According to DFT (r2SCAN), an O atom (neighbours Ga at 1.85 Å (which has 3 O), Ga at 1.90 Å (4 O), In at 2.19 Å (5 O); 3.07 Å from the defect) at an O vacancy (charge +1; the missing O was bonded to 1 In, 1 Ga and 2 Zn; nearest metals Ga at 1.9 Å, Zn at 2.2 Å, Zn at 2.3 Å, In at 2.5 Å and Zn at 3.3 Å) in InGaZnO₄ with an amorphous structure (remark: a learned potential made the glass; it may ionize in a larger cell; this form is never the stable one in HSE06) has a s contribution to the local spin moment in the PAW sphere of 0.007 electrons and a p-orbital spin population in the atom's PAW sphere of 0.035 electrons.